Simulation summary

MgYSn$_2$ [P4/mmm] by DFT (r2SCAN) (remark: without LO-TO splitting) -> highest Γ-point phonon frequency 208 cm-1
Sc$_4$ZrN$_4$ [I4/m] by DFT (PBEsol) (remark: without LO-TO splitting) -> highest Γ-point phonon frequency 545 cm-1
gamma-Sr$_2$GeSe$_4$, (001) plane strained biaxially by -0.75% by DFT (r2SCAN) (remark: without LO-TO splitting) -> highest Γ-point phonon frequency 286 cm-1
HgHf$_2$Ti [P4/mmm] by MACE-MPA-0 (machine-learned potential) (remark: without LO-TO splitting) -> highest Γ-point phonon frequency 204 cm-1
W$_2$AlGaS$_8$ [Cm], +2.25% shear, axes [010] and [100] by PET-OMat-S (machine-learned potential) (remark: without LO-TO splitting) -> highest Γ-point phonon frequency 437 cm-1
TiRuRh2 [P4/mmm] by DFT (PBEsol) (remark: without LO-TO splitting) -> highest Γ-point phonon frequency 229 cm-1
rutile titanium(IV) oxide by DFT (LDA) (remark: without LO-TO splitting) -> highest Γ-point phonon frequency 825 cm-1; vs experiment: highest zone-centre phonon = 826 cm⁻¹ (rutile, single crystal, B2g mode)
AgAuAl$_2$O$_4$ [P$\bar{6}$m2], P = 2.5 GPa by DFT (r2SCAN) (remark: without LO-TO splitting) -> highest Γ-point phonon frequency 812 cm-1
LaPd2Ga [P63/mmc] by MACE-MPA-0 (machine-learned potential) (remark: without LO-TO splitting) -> highest Γ-point phonon frequency 174 cm-1
HfSnS$_3$Te [P3m1], keeping the TiSnS$_3$Te lattice by rVV10 (remark: without LO-TO splitting) -> highest Γ-point phonon frequency 330 cm-1
HfZrC [Pmn2$_1$] by DFT (PBEsol) (remark: without LO-TO splitting) -> highest Γ-point phonon frequency 618 cm-1
α-titanium [P6$_3$/mmc], +1.5% shear, axes [11$\bar{2}$0] and [1$\bar{1}$00] by hybrid DFT (HSE06) (remark: without LO-TO splitting) -> highest Γ-point phonon frequency 180 cm-1